Calculated properties

r2SCAN gives an extra Br atom in amorphous W2N (mean over cells) (remark: not checked against measurements; the glass itself settled at a saddle, which makes this unsure; an unconverged hop may be higher; leaves out a cell with no converged saddle; a learned potential made the glass) a zero-point correction to the activation energy of permeation (from Br2 gas) of 0.03 eV.